Calculated properties

1. ZnCd$_{3}$Rb$_{2}$F$_{12}$ [R-3m, rhombohedral]: r2SCAN main component V$_{zz}$ of the EFG tensor at Zn -0.25 ×10²¹ V/m², asymmetry parameter of the electric field gradient at Zn 0.00, Zn quadrupolar coupling magnitude 0.740 MHz, maximum zinc nuclear quadrupole resonance (NQR) frequency 0.222 MHz